formula & symmetry & system & functional & remark & result & observed \\
\hline
CsKNaAs & P-3m1, No. 164 & - & DFT (PBEsol) & - & V/N 35.4 Å³ per atom & - \\
SnTe2 (tin ditelluride) & R-3m, No. 166 & on the lattice of ZrTe2 & r²SCAN+D3(BJ) & - & average distance from each atom to its closest neighbor 2.922 angstrom; average nearest-neighbor distance at the 6-coordinate Sn site 2.923 angstrom & - \\
SnPbGe2Te6 & P312, No. 149 & +0.5% biaxial strain in the (0001) plane & rVV10 & without LO-TO splitting & highest optical phonon frequency at Γ 245 cm⁻¹ & - \\
AlB3N2As2 & Cmm2, No. 35 & - & DFT (r2SCAN) & - & V/N 10.7 Å³ per atom & - \\
rutile SnO2 & P42/mnm & -3.6% biaxial strain in the (100) plane, other dimensions held & r²SCAN0 & - & calculated direct band gap 5.460 eV; total energy per atom referenced to zero strain 55.34 meV per atom; average in-plane stress (tensile positive) -21.46 GPa & unstrained SnO2 (P42/mnm): band gap = 3.5 eV (approximate) \\
Cd2Si2PSb2As & C2, No. 5 & - & MACE-MPA-0 (machine-learned potential) & - & Hill-averaged shear modulus GH 18.19 GPa; VRH-averaged elastic modulus E 48.85 GPa; highest zone-center phonon frequency of the computed cell 358.9 cm⁻¹; mixing energy relative to Cd2Si2PAs3 and Cd2Si2PSb3 in the C2 structure 22.51 meV per atom; polycrystalline Poisson's ratio ν (Hill average) 0.343; longitudinal wave speed cL in a polycrystal 3.959 km s⁻¹ & - \\
Si2GeC & P-4m2 & - & HSE12s & - & V/N 15.0 Å³ per atom & - \\
YAlF6 & Fm-3m, No. 225 & +3% biaxial strain in the (001) plane, other dimensions held & mBEEF & - & total energy per atom referenced to zero strain 21.14 meV per atom; average in-plane stress (tensile positive) 6.966 GPa & - \\
Cs2PdF6 & P-3m1, No. 164 & at 10 GPa & hybrid DFT (HSE06) & - & calculated electronic band gap 4.27 eV & - \\
CdSn2ZnO4 & Pm, No. 6 & - & DFT (r2SCAN) & - & V/N 15.5 Å³ per atom & - \\
V4C3 & Cmmm, No. 65 & - & DFT (PBEsol) & - & θD from elastic constants 841.3 K & - \\
MgCdGe2As4 & I-4, No. 82 & - & BLYP & - & calculated direct band gap 0.215 eV & - \\